First-principles data

binary-encounter-Bethe (BEB) theory on Hartree-Fock orbitals with an ωB97M-V threshold gives gaseous InO2 (name: indium dioxide) (remark: not checked against measurements) a total electron-impact ionization cross section at 10 eV of 0.0303 Å², a total electron-impact ionization cross section at 12 eV of 0.352 Å², a total electron-impact ionization cross section at 15 eV of 1.06 Å² and a total electron-impact ionization cross section at 20 eV of 2.35 Å².

binary-encounter-Bethe (BEB) theory on G0W0 levels//ωB97X-D3(BJ) gives gaseous CdI2 (name: cadmium diiodide) (remark: not checked against measurements) a total electron-impact ionization cross section at 10 eV of 0.0668 Å², a total electron-impact ionization cross section at 12 eV of 1.79 Å², a total electron-impact ionization cross section at 15 eV of 4.74 Å², a total electron-impact ionization cross section at 20 eV of 8.29 Å², a total electron-impact ionization cross section at 30 eV of 12.6 Å² and a total electron-impact ionization cross section at 50 eV of 15.1 Å².